Formula; Space group; System; Method; Remark; Result
Mo(110), with half a layer of O in threefold hollows (2×1); -; "surface O atom (bonded to 3 Mo, and to Ti of the adsorbate; 0.1 Å above the adsorbate-free surface's top heavy atom; one of 2 alike) beside intact adsorbed Ti(NMe2)4, coverage 0.89 per nm²"; r2SCAN on r2SCAN+rVV10 geometries; at best metastable, as a reacted form is lower; "Bader charge on O in the ground state -1.18 e; Bader charge of O with the core hole (hole charge included) -0.80 e"
hexagonal Ti2AlN; P63/mmc, hexagonal; vacancy-mediated zinc diffusion, substitutional on the Al site, paired with V_Al; optB86b-vdW on r2SCAN geometries; not checked against measurements; vacancy–solute binding energy, positive for attraction -0.04 eV